Simulation summary

compound; space group; system; functional; remark; surface energy [J/m²]
Ti3CN2(010) surface; Cmmm; 6.4 Å film; rev-vdW-DF2; doubtful: it includes the strain energy of another functional's geometry; 1.83
Zn2SrN2(11-20) surface; P-3m1; 3.6 Å film; PET-MAD-S 1.6 (machine-learned potential); -; 1.06
PdTiSi(110) surface; F-43m; 6.2 Å film; WC; doubtful: it includes the strain energy of another functional's geometry; 2.32
TiCo2Al; P4/mmm; (110) surface, 6.2 Å film; PBEsol; -; 2.11
ReSTe; F-43m; (001) surface, 10.0 Å film; PBE; doubtful: it includes the strain energy of another functional's geometry; 0.56
GaMn2Si(100) surface; Pmn2_1; 5.8 Å film; PBE; -; 1.27
CoNiGeSi; P21; (100) surface, 13.5 Å film; MACE-MPA-0 (machine-learned potential); -; 1.01
NiZr2(101) surface; I4/mcm; 10.0 Å film; PBEsol; -; 1.98
Sn2AgCo(100) surface; Pmn2_1; 3.9 Å film; PBE; doubtful: it includes the strain energy of another functional's geometry; 0.60
AlNiPdMn(110) surface; P4mm; 6.3 Å film; PET-OMat-S (machine-learned potential); -; 1.42
HfAl2CdO6(11-20) surface; P-3m1; 6.8 Å film; PBE; -; 0.70
niningerite (MgS); -; (001) facet, 13.1 Å film; r²SCAN+rVV10; doubtful: it includes the strain energy of another functional's geometry; 0.65